Compound, Symmetry, Case, Theory, Remark, Result
single Bi adatom on H-terminated Si(111) (one H per surface Si atom), -, -, HSE06+D3(BJ)//r²SCAN+rVV10, the same calculation in r2SCAN+rVV10 missed its lab check on metal adatoms; it has partly or wholly broken a bond of the surface, adsorption energy from the free atom (negative if bound) -1.336 eV
bare TiN(100), -, "C atom (in C2H6N; bonded to 3 H and N; one of 2 alike) of the adsorbed product of the step ZrCp(NMe2)3 → Zr(C5H5)(NMe2)2* + NMe2*, coverage 0.86 per nm²", PBEsol ΔSCF on r²SCAN+rVV10 geometries, not checked against measurements; the program warned about the relaxation's electronic state; the product may have lower forms; the hole is probably overscreened in this small cell, "core-level C 1s binding-energy shift (relative to C bonded to 3 H and N in gaseous ZrCp(NMe2)3, after adding the adsorbate-free surface's work function) -1.87 eV"
"AlMe2(OiPr) adsorbed on fluorinated rutile TiO2(110), with 5.2 terminal F and 5.2 bridging F per nm²", -, "molecular adsorption, coverage 0.87 nm⁻²", r²SCAN+rVV10, "not checked against measurements; depends on the slab's thickness; counts from the monomer, though the vapour can be largely dimers; the surface is metastable, as it has a lower form; at best metastable, as a reacted form is lower in r2SCAN+rVV10; a bond of the surface opens", adsorption energy (negative if bound) -1.69 eV
non-crystalline Ga-Zn oxide of metal composition Ga:Zn = 1:5, -, "O atom (bonded to 3 Zn; 2.86 Å from the defect) at interstitial H (charge +1; as a hydroxyl; nearest metals Ga at 2.5 Å, Zn at 2.6 Å, Zn at 2.9 Å, Zn at 2.9 Å and Zn at 3.0 Å)", r²SCAN, "not checked against measurements; a learned potential made the glass; without the cell's charged background, about 0.2 eV higher per unit of positive charge; with the core hole its sign may differ", initial-state O 1s binding-energy shift (relative to its element's mean in the defect-free film) -0.36 eV; initial-state O 1s binding-energy shift (relative to the same atom without the defect) 0.18 eV
HfO2, Pca21, "Ti on Hf's site next to a vacancy of O, charge +1, spin 1/2, on the O site with 4 Hf at a mean 2.18 Å, about C1 symmetry, nucleus: O with 2 Hf at 2.05 to 2.09 Å and 1 Ti at 2.14 Å, 2.14 Å from the atom with the most spin", r²SCAN on HSE06 geometries, the electron may be partly the host's own, quadrupole coupling eQVzz/h of ¹⁷O 2.51 MHz; net spin on the atom (in its Voronoi cell) 0.028 electrons
non-crystalline In-Zn oxide of metal composition In:Zn = 1:5, -, "O atom (bonded to 2 In and 2 Zn; 2.84 Å from the defect) at two interstitial H from a split H2 (charge 0; as one H on metal and a hydroxyl; the metals nearest to either H are Zn at 1.6 Å, Zn at 2.4 Å, Zn at 2.5 Å, In at 2.6 Å and In at 2.7 Å)", HSE06 on r²SCAN geometries, such values missed their lab check; a learned potential made the glass; includes a lasting rearrangement of the glass, quadrupole coupling C_Q of ¹⁷O 4.10 MHz
N₂* on Mo(110) with C5H5 preadsorbed at 2.3 nm⁻², -, 1.75 nm² surface supercell, rev-vdW-DF2, -, shortest bond from adsorbate N to surface Mo 2.06 Å; N-N bond length within the adsorbate 1.33 Å
pristine m-ZrO₂(1̄11), -, "ordered monolayer of the sulfonic acid C4H10O3S (R-SO3H → RSO3* + H*, R = butyl, H* on a surface anion), packing density 2.25 molecules/nm², 1 per supercell", rev-vdW-DF2, -, number of gauche bonds in the tails 0 per cell; mean number of bonds to the surface 2 per molecule; mean bond length from the molecule's O to the surface's Zr 2.26 Å
trigonal Te, -, "substitutional silicon, each chemical potential set to the energy per atom of the pure element", HSE, an unsure finite-size correction; not checked against measurements, formation energy with Fermi level in mid gap 0.99 eV
rhombohedral BaTiO3, R3m, Mo on Ti's site, HSE, this charge state isn't settled, "distance from the Mo atom to its nearest neighbour, O (charge -4) 2.09 Å; displacement of the Mo atom from the lattice site (charge -4) 0.18 Å"
N adatom overlayer on Si/Ti-terminated Ti₅Si₃(0001), -, 1.44 nm² surface supercell, RPBE//rev-vdW-DF2, "not checked against measurements; the surface itself rearranges; a forced packing, past saturation; the program warned about an electronic state", "mean formation energy per adsorbate (20.1 per nm², against N2(g)) -0.83 eV"
W₂C, "P3̄1m, No. 162", "vacancy-assisted zinc migration, at a W lattice site with a paired W vacancy, rich limits bounded by the pure elements or by spontaneously forming vacancies, no competing compounds included", optB86b-vdW on r²SCAN geometries, the same calculation in r2SCAN missed its lab check; diffusion in real samples may be far faster, activation energy of diffusion with equilibrium vacancies (W-rich) 4.33 eV; activation energy of diffusion with equilibrium vacancies (C-rich) 4.25 eV
Ir(111) (clean), -, "band of the O-H stretch of OH bonded to two Ir (one mode per cell) at the reacting site before the step OH* → O* + H* (earlier: OH is adsorbed alone), 1.0 nm² supercell", GGA-PBEsol, not checked against measurements, "infrared intensity (per cell, field normal to the surface) 4.5 km/mol"
"lone Ir ad-atom directly on ZrN(100), with no layer in between", -, -, rev-vdW-DF2, the same calculation in r2SCAN+rVV10 missed its lab check on metal adatoms; the program warned about an electronic state, adsorption energy from the free atom (negative if bound) -5.809 eV
InP(110) (clean surface), -, "surface In atom (bonded to H and 3 P; 0.1 Å below the adsorbate-free surface's top heavy atom) beside the adsorbed product of the step H2 → H* + H* (H2 dissociates at a bond to H), at a coverage of 0.68/nm²", HSE06 ΔSCF on r²SCAN+rVV10 geometries, "its lab check passed, but had no case like this; the product may have lower forms", core-level In 3d5/2 binding-energy shift (relative to the substrate's own line) -0.21 eV
reaction AlH3(N(CH3)3)* → AlH3* + N(CH3)3* on Al-terminated Al3Ta(110) precovered with 7.2 Cl per nm², -, 1.4 nm² surface supercell, RPBE//rev-vdW-DF2, the surface itself rearranges; an adsorbed state may be short-lived; the layer has a lower arrangement that the search missed; may include a further rebuilding of the surface; further bonds break past the saddle, activation barrier from the adsorbed reactant 0.81 eV
amorphous In-Ga-Zn oxide (In:Ga:Zn = 2:3:1), -, "O atom (of a hydroxyl; neighbours Ga at 1.88 Å (which has 4 O), In at 2.22 Å (5 O); H at 0.978 Å; 0.98 Å from the defect) at interstitial H (charge +1; as a hydroxyl; nearest metals Ga at 2.3 Å, Zn at 2.5 Å, In at 2.6 Å, Ga at 3.0 Å and In at 3.2 Å)", LAK on r²SCAN geometries, such values missed their lab check; a learned potential made the glass, quadrupole coupling C_Q of ¹⁷O 7.44 MHz; field-gradient asymmetry η 0.69
B at the Σ3 (112)[11̄0] symmetric tilt grain boundary (coherent twin) in bcc W, -, "interstitial impurity, 2.71 impurity atoms per nm²", PBEsol + Landauer transport, the same calculation in r2SCAN missed its lab check on pure metals' clean boundaries; may not be converged, specific resistance added to the clean boundary's 0.164 fΩ m²; specific resistance 1.13 fΩ m²; mean electron reflection probability 50.9 %; Landauer conductance per area 0.4517 ×10¹⁵ S/m²
cubic Y2O3, Ia-3, "Fe on Y's site, charge +1, spin 2, on the Y site with 6 O at a mean 2.28 Å, about Ci symmetry, nucleus: Y with 6 O at 2.23 to 2.43 Å, 3.47 Å from the atom with the most spin, mean of 2 alike", r²SCAN on HSE06 geometries, hardly checked against measurements for such a metal; the isotropic part lacks core polarization, isotropic ⁸⁹Y hyperfine coupling a -1.11 MHz; axial ⁸⁹Y hyperfine coupling b (A∥ = a + 2b) -0.19 MHz
amorphous SiO₂ surface bearing 4.1 OH per square nanometer, -, "etch step (*O)Si(OH)3 + H2O(g) + NH3(g) → *OH + NH3(g) + Si(OH)4(g) (H2O breaking the last Si-O back bond, with NH3 as the proton's relay; once the site has reacted with 2 H2O), reacting Si initially has O nearest neighbors at 1.60, 1.61, 1.63 and 1.64 Å and loses its bond to the one at 1.63 Å, 1.45 nm² cell", transition-state theory on r²SCAN+rVV10, "this method missed its lab check on barriers; a higher saddle may lie on the way; one patch of a glass that a learned potential made; one site of one small amorphous model; the products lie above the transition state; the reference surface relaxed to a lower form; the surface is metastable, as it has a lower form", "log10 of the rate constant of crossing the barrier in s⁻¹ (from the adsorbed state, 25 °C) -9.4; log10 of the rate constant of crossing the barrier in s⁻¹ (from the adsorbed state, 250 °C) -0.2; log10 of the rate constant of crossing the barrier in s⁻¹ (from the adsorbed state, 600 °C) 4.7"
aqueous cleavage of the Si-O bond of Si(CH3)(OH)2-OH (a cluster model of a low-k organosilicate) by OH⁻, -, "3 additional explicit water molecules, 1 M etchant, associative mechanism", r²SCAN-D4/SMD//B3LYP-D4, this method missed its lab check, "Gibbs energy of the reactant complex relative to the separated reactants (25 °C) -4.9 kJ/mol; Gibbs energy of the first transition state relative to the separated reactants (Si-O forms, 25 °C) 46.0 kJ/mol; Gibbs energy of the intermediate relative to the separated reactants (adduct, 25 °C) 37.1 kJ/mol; Gibbs energy of the second transition state relative to the separated reactants (Si-O breaks, 25 °C) 46.0 kJ/mol; Gibbs energy of the product complex relative to the separated reactants (25 °C) -5.2 kJ/mol"
Ru2Al3, I4/mmm, "V on Al's site, the lowest of the inequivalent sites, rich limits set by the pure elements or spontaneous vacancies, ignoring other compounds", RPBE on r²SCAN geometries, not checked against measurements, "solution energy (Ru-rich, V from bulk V) -0.68 eV; solution energy (Al-rich, V from bulk V) 0.44 eV"
"Se-doped AlP (F-43m, 7.6×10²⁰ cm⁻³, 3.12% of P sites substituted)", -, "regularly spaced neutral dopants, constrained to the pristine r2SCAN cell", r²SCAN, the same calculation in HSE06 missed its lab check, change from spin-orbit coupling in the optical effective mass (undoped host with as many electrons in rigid bands) 0.0 %
AlN, -, "potassium at the aluminum position, spin state with total moment 1 μB for defect charge -1 and 0 μB for defect charge -2", DD-r²SCAN, such values missed their lab check, "relaxation energy (charge -1, from the geometry of charge -2) 0.90 eV; Huang Rhys factor (charge -1, from the geometry of charge -2) 19; effective phonon energy (charge -1, along the -1/-2 configuration coordinate) 41 meV; relaxation energy (charge -2, from the geometry of charge -1) 0.96 eV; Huang Rhys factor (charge -2, from the geometry of charge -1) 19; effective phonon energy (charge -2, along the -1/-2 configuration coordinate) 44 meV"
β-ZrF₄ (1̄11) facet, -, "ligand transfer F* + Zn(CH3)2 → CH3* + ZnF(CH3), which hands CH3 to a top Zr atom (originally bonded to 6 F), surface unit cell of 1.80 nm²", ωB97M-V//r²SCAN+rVV10, not checked against measurements, "adsorption energy before reaction (negative if bound) -0.54 eV; reaction energy (from the separated reactants to the separated products) 1.33 eV; reaction energy (from the separated reactants to the adsorbed products, before desorption) 0.09 eV; desorption energy of the gaseous product 1.24 eV"
S substituting for one Ni atom at a depth of 5.0 Å in Ni/Si-terminated NiSi(010), -, indices refer to a cell with b < a < c, BEEF-vdW on rescaled rev-vdW-DF2 geometries, the same calculation in rev-vdW-DF2 missed its lab check on pure metals, "substitution energy (S taken from gaseous H2S minus H2, Ni returned to ferromagnetic solid Ni) 3.34 eV"
the reaction Ni(tmeda)* → Ni* + tmeda* on Al-terminated Ni2Al3(10-11), -, tmeda: tetramethylethylenediamine, harmonic transition-state theory on RPBE//rev-vdW-DF2, the surface itself rearranges, "log10 of the forward rate constant in s⁻¹ (200 °C) -2.7; log10 of the forward rate constant in s⁻¹ (300 °C) -0.1; log10 of the forward rate constant in s⁻¹ (400 °C) 1.8; log10 of the backward rate constant in s⁻¹ (300 °C, per site at unit coverages) 3.6"
MgO, -, "pair made of lithium at the magnesium position and lithium at the magnesium position, charge 0, spin 1, about D2h symmetry, nucleus: O with 5 Mg at 2.07 to 2.10 Å and 1 Li at 2.12 Å, 3.04 Å from the atom with the most spin, mean of 4 alike", HSE, "HSE06, which gave the structure, may spread the hole too far", principal ¹⁷O hyperfine value (smallest in size) -0.06 MHz; principal ¹⁷O hyperfine value (middle in size) 1.76 MHz; principal ¹⁷O hyperfine value (largest in size) -10.2 MHz; core-polarization part of the isotropic ¹⁷O hyperfine coupling 3.69 MHz
diffusion of the pair of substitutional Co and a vacancy on Si sites in bulk C11b WSi2, -, -, r²SCAN, not checked against measurements, migration barrier 0.51 eV
a Ga dangling bond (backed by three N) near the interface of SiO2 on the polar faces of Al0.25Ga0.75N, -, "0.6 Å into the Al0.25Ga0.75N from interface 1, the metal face, (0001), of Al0.25Ga0.75N against SiO2, total charge 0, reaction: among the atoms of Ga-H + H′2, a step that breaks Ga-H and H-H and forms Ga-O and H-H", r²SCAN+rVV10, one path at one site in one model; a more direct path may be much lower; the H2 is bound to the site; not checked against measurements, forward barrier 0.60 eV
GaN, -, "lithium at the gallium position, neutral defect with 2 unpaired electrons, concentration 1 × 10²⁰ cm⁻³, directionally averaged", r²SCAN + T-matrix and Boltzmann transport, this method missed its lab check; leaves out scattering by the defect's spin or reorientation; the change in the bonds probably reaches beyond the atoms calculated; sensitive to a small gap between the defect's levels, reduction of the lattice thermal conductivity at 300 K 63 %; added thermal resistivity at 300 K 6.9 m K/kW
hydroxyl-covered α-Al₂O₃(0001) bearing 5.1 bridging and 5.1 terminal OH per nm², -, "surface O atom (bonded to H and Al, and to Si of the adsorbate; donating an H bond to O; 0.1 Å below the adsorbate-free surface's top heavy atom) beside reacted SiMe3Cl (split into C3H9Si (on O) and Cl (on Al)), at a coverage of 0.73/nm²", HSE06 ΔSCF on r²SCAN+rVV10 geometries, "its lab check passed, but had no case like this; other products may be lower", "core-level O 1s binding energy (from the vacuum level of the adsorbate-free surface, calibrated to one measured line) 539.34 eV; core-level O 1s binding-energy shift (relative to the substrate's own line) 2.85 eV"